DFT results

When a freestanding (100)-oriented film of rocksalt GaN (Fm-3m, 6 cation layers thick) (bare) is calculated with r2SCAN+rVV10 (remark: not checked against measurements), the mean bond length of N bound to 5 cations (at the surface) is 2.11 Å and the mean Bader charge of N bound to 5 cations (at the surface) is -1.65 e.